First-principles data

- Be₇S₄Se₁₀Zn₇ (Cc): r²SCAN energy of formation -0.94 eV per atom
- Sn₂W₃ (Pmma): r²SCAN energy of formation 0.09 eV per atom
- K2V2S5 (C2/c), (20-1) surface: r2SCAN+rVV10 work function 4.61 eV
- Hg₂O₃Zn (P2₁): r2SCAN+rVV10 density 8.86 g/cm³, energy above competing phases 154 meV/atom, cohesive energy 2.65 eV/atom
- H₂O₁₄PdS₄ (P2₁/c): r2SCAN+rVV10 density 3.03 g/cm³, energy above competing phases -8 meV/atom, cohesive energy 4.10 eV/atom
- Al₂O₅Sn (C2/c): r2SCAN+rVV10 density 5.28 g/cm³, energy above competing phases 63 meV/atom, cohesive energy 5.93 eV/atom
- SrTaCu2As3 (C2): r2SCAN+rVV10 energy of formation -0.55 eV per atom
- In2RuMoSe6 (P21/c): r2SCAN+rVV10 net moment 0.00 μB per atom
- BiNbO₅Sr (P4/mmm): r²SCAN density 6.07 g/cm³, energy above competing phases 148 meV/atom, cohesive energy 5.54 eV/atom
- AsFe₄Si₃W₄ (P4̄3m), temperature: 300: r²SCAN share of the heat-carrying phonons' scattering that is by four-phonon collisions at 300 K by the Boltzmann equation in r2SCAN 1.0 %, free path beyond which half of the heat is carried at 300 K by the Boltzmann equation in r2SCAN 129.4 nm
- Cs₄I₃Si(210) surface (I4̄3m): r²SCAN surface energy 0.13 J/m²
- CrGa₂Mn₃ (P4mm): PBEsol net moment 0.00 μB per atom
- Al₂BeMnO₆ (Pnma): HSE06 calculated band gap 3.69 eV
- In5Si2 (P-3m1): r²SCAN density 5.72 g/cm³, cohesive energy 2.98 eV/atom, states at Fermi level 0.25 per eV per atom
- ZnTe (P6422): a photovoltaic cell's simulation (drift-diffusion, with HSE06's gap and AMSET on r2SCAN's bands) cell efficiency under the laser at 520 nm 29.1 %, fill factor under the laser at 520 nm 82 %, short-circuit current per watt under the laser at 520 nm 383 mA/W, open-circuit voltage under the laser at 520 nm 0.93 V
- FeReF7 (C2/c): HSE06+D3 volume 15.9 Å³ per atom